First-principles data

- Si-I, N_i, lowest-energy configuration for each charge state: HSE06 hybrid DFT E(+/0) - E_VBM 0.49 eV, pressure derivative of the (+1/0) level position above the valence-band maximum -11 meV/GPa, d(EC − ET)/dp, +1/0 level -7 meV/GPa [observed: Si (Fd-3m): defect level below the conduction band = 0.142 eV (for N, donor, ion implanted at 625 C, possibly interstitial N)]
- gaseous P2H4, name: diphosphane: PBE0-D3(BJ)//ωB97X-D3(BJ) (remark: not checked against measurements; the ion is at best metastable) EA (adiabatic) -0.23 eV, negative-ion vertical detachment energy 0.80 eV
- gas-phase reaction MoF5(OtBu) → MoF5 + OtBu: PBE0-D3(BJ) Mo-O bond length to the leaving ligand in the reactant 1.779 Å, total Wiberg-Mayer bond index to the leaving ligand 1.21, relaxed force constant (1/compliance constant) of the scissile bond 538 N/m, Bader fragment charge of the leaving ligand before dissociation -0.26 e, unrelaxed electronic dissociation energy 402 kJ mol⁻¹
- conversion of adsorbed IrCl(CO)3 and adsorbed oxygen into adsorbed IrCl(CO)2 and adsorbed CO2 on Ir(111): r²SCAN+rVV10//rev-vdW-DF2 (remark: the same calculation in rev-vdW-DF2 missed its lab check; the saddle is only one stage's, and another may be higher; DFT didn't follow the whole path) activation energy Ea (reference: reactants adsorbed separately) 1.29 eV